First-principles data

BaGeP2 [I-42d, no. 122], neutral vacancy on the Ge sublattice, cell size N_atoms = 32 / DFT-r2SCAN / mean radial displacement of the defect's first coordination shell (positive outward) -0.945 angstrom / maximum atomic displacement in the host lattice 1.167 angstrom
LaPtGa2 [Cmcm, no. 63] / DFT-r2SCAN / electronic density of states near the Fermi level (within about 0.2 eV) 0.587 states/eV per atom
NbS2 [R-3m, no. 166], 2D form, 2L / rev-vdW-DF2 / cleaving energy 0.4 J/m^2
PtPd3Te8 [C2/m] / HSE06+D3(BJ) (remark: doubtful: it includes the strain energy of another functional's geometry) / E_f -0.4 eV/atom
La3YNi14 [R3m, no. 160] / DFT-PBEsol / volume per atom 14 A^3/atom
Mo4Co4GeSi3 [C2], As substituting for Si (site 1 of 2), 1 in 9 / MS-B86bl (remark: doubtful: it includes the strain energy of another functional's geometry) / substitution energy 1.9 eV
ramsdellite-type TiO2, Gd incorporated on the Ti sublattice, 1 out of 8 / DFT-PBEsol / total spin magnetic moment of the cell 6.022 μB / largest local magnetic moment (spin contribution) 6.608 μB
SrGaN [P4/nmm, no. 129], (100) face, 9.4 Å thick film / HSEsol (remark: doubtful: this k-mesh is coarse for a metal) / workfunction 2.8 eV
Cu2Al3 [P-3m1, no. 164], Sn incorporated on the Cu sublattice, 1 out of 12 / vdW-DF-C09 / electronic density of states near the Fermi level (within about 0.4 eV) 0.292 states/eV per atom
MgHg5SeTe5 [P1, no. 1], neutral vacancy on the Hg sublattice (site 3 of 5), 36-atom supercell, referenced to the pure elements / PET-MAD-S 1.6 (machine-learned potential) / E_form 1.5 eV
LiCu3ZrTe4 [P-43m, no. 215] / DFT-HSE06 / median energy of optical excitations 4.909 eV
La2BiO2 [I4/mmm, no. 139], Nb incorporated on the Bi sublattice, 1 out of 5 / r2SCAN+SOC / substitution energy 5.2 eV